DFT results

RPBE gives ZrPd2Zn [Fm-3m] (compare: structure) a RPBE equilibrium volume of 17.11 Å^3/atom and a RPBE formation energy of -0.637 eV per atom.